Simulation summary

According to HISS, InSiO₃ (P3̄1m, no. 162) has a computed VBM–CBM gap of 5.15 eV.
At the HSE06+D3(BJ) level, a 2D sheet of MoNbSe₄ (C2/m, no. 12) (1L) shows a computed VBM–CBM gap of 0.00 eV.
According to PBEsol+DMFT, the (110) surface of VInF3 (C2/m) (11.1 Å film) has a computed VBM–CBM gap of 0.00 eV.
At the hybrid DFT (HSE06) level, the (11-20) surface of BaSrPtSi (R3m) (4.3 Å film) shows a computed VBM–CBM gap of 0.00 eV.
According to hybrid DFT (HSE06), the (100) surface plane of Si₂CGe (Fmm2, no. 42) (12.2 Å slab) has a computed VBM–CBM gap of 1.34 eV.
At the hybrid DFT (HSE06) level, ZnAg₂SiS₂Te₂ (Fmm2, no. 42) shows a computed VBM–CBM gap of 0.69 eV.
At the BEEF-vdW level, Al₂ScTe₄ (Imma, no. 74) shows a computed VBM–CBM gap of 0.00 eV.
At the hybrid DFT (HSE06) level, Ga₃AlAu₄Zr₄ (P4̄3m, no. 215) shows a computed VBM–CBM gap of 0.94 eV.
At the DFT (PBEsol) level, Nb₂GaScO₈ (P1̄, no. 2) shows a computed VBM–CBM gap of 3.28 eV.
According to hybrid DFT (HSE06), the (100) surface plane of GaNiFe₂ (I4/mmm, no. 139) (5.2 Å slab) has a computed VBM–CBM gap of 0.00 eV.
According to HISS, the (110) surface plane of MoTa₅ (P4/mmm, no. 123) (6.9 Å slab) has a computed VBM–CBM gap of 0.00 eV.
According to hybrid DFT (HSE06), AlTa₂Zr₃C₂ (P3m1, no. 156) has a computed VBM–CBM gap of 0.00 eV.
At the HSE12s level, CuNi₂Co (P4/mmm, no. 123) shows a computed VBM–CBM gap of 0.00 eV.
According to HSEsol, InZn₂Sb₂ (P3̄m1, no. 164) has a computed VBM–CBM gap of 0.00 eV.
According to HSE12, the (101) surface plane of Zn₂SiO₄ (I4̄2m, no. 121) (4.0 Å slab) has a computed VBM–CBM gap of 5.02 eV. Experimentally, bulk Zn2SiO4 (willemite, R-3) has a band gap of 5.4 eV.
According to r2SCAN+rVV10, the (110) surface plane of L21 InAg₂Y (4.9 Å slab) has a computed VBM–CBM gap of 0.00 eV.
At the sX-LDA level, the (10-10) surface of ScGaN2 (R-3m) (5.4 Å film) shows a computed VBM–CBM gap of 1.48 eV.
At the hybrid DFT (HSE06) level, Ga₂CuAsSe₂ (Cmc2₁, no. 36) shows a computed VBM–CBM gap of 0.83 eV.
At the HSE06+D3(BJ) level, AsP₃ (P1̄, no. 2) shows a computed VBM–CBM gap of 0.42 eV.
At the hybrid DFT (HSE06) level, Pb₄S₃Se (P2₁/m, no. 11) shows a computed VBM–CBM gap of 0.83 eV.
According to hybrid DFT (HSE06), the (110) surface plane of BiLaO₂Se (P2₁/m, no. 11) (10.3 Å slab) has a computed VBM–CBM gap of 2.85 eV.
According to hybrid DFT (HSE06), the (010) surface plane of CuGeSiP₃ (Cm, no. 8) (3.7 Å slab) has a computed VBM–CBM gap of 1.44 eV.
At the HISS level, CaGa4 (Fmmm) shows a computed VBM–CBM gap of 0.00 eV.
According to HISS, a thin (100)-oriented layer of Zn₂LaMg₂ (thickness ≈ 9 Å, indices referred to the ordered cell, Ce substituted for the outermost La) has a computed VBM–CBM gap of 0.00 eV.